Computed values

1. Si(110) whose top-layer Si atoms each carry one H, etch step (*Si)(*SiH)2SiBr + Br(g) → (*SiH)2SiBr2 + *Si• (Br• breaking the Si-Si back bond), surface area of 1.25 nm² per cell: rev-vdW-DF2//r2SCAN+rVV10 (remark: r2SCAN+rVV10 missed its lab check on barriers; a barrierless path may exist; a lower path may exist; semilocal DFT tends to lower or remove radicals' barriers; the etchant has already bound at the start; the saddle may be that of another motion) activation barrier (from an intermediate) 0.31 eV
2. dimerized Ge(100)-(2×1) with one terminal Ge-H bond per dimer atom, etch step (*Ge)2(*GeH)Ge(OH) + HF(g) → (*Ge)2GeF(OH) + *GeH2 (HF breaking the Ge-Ge dimer bond), simulation cell of 1.28 nm²: RPBE//r2SCAN+rVV10 (remark: r2SCAN+rVV10 missed its lab check on barriers) activation barrier (from the adsorbed state) 1.42 eV, transition-state energy (relative to the separated reactants) 1.11 eV, reverse barrier 1.26 eV
3. a-SiO2 (4.1 F/nm²), etch step (*O)3SiF + CHF3(g) → (*O)2SiF2 + *OCHF2 (CHF3 breaking the Si-O back bond), Si center, neighbors before reaction F (1.56 Å), O (1.61 Å), O (1.62 Å) and O (1.64 Å), scission of the 1.64 Å bond, 1.45 nm² cell: RPBE//r2SCAN+rVV10 (remark: r2SCAN+rVV10 missed its lab check on barriers; a lower path may exist; one patch of a glass that a learned potential made; one site of one small amorphous model; the surface is metastable, as it has a lower form) activation barrier (from the adsorbed state) 3.10 eV, transition-state energy (relative to the separated reactants) 3.24 eV, reverse barrier 4.15 eV, overall barrier (largest rise from any state to a later one) 3.24 eV
4. β-Si3N4(0001) with 6.0 surface NH2 and 6.0 surface NH species per square nanometre, reaction N-SiH(NMe2)2* + NH2 → N-SiH(NH2)(NMe2)* + NMe2 (ligand's substitution by a radical; following N-H* + SiH(NMe2)3 → N-SiH(NMe2)2* + HNMe2; the grafted Si is bonded to one NH of the surface), A = 1.50 nm² per surface cell: HSE06-D3(BJ)//r2SCAN+rVV10 with a ωB97M-V cluster correction (remark: not checked against measurements; a barrierless path may exist; an electron probably moves on adsorption; the surface has already gained unpaired spins) activation barrier (from the adsorbed state) 0.41 eV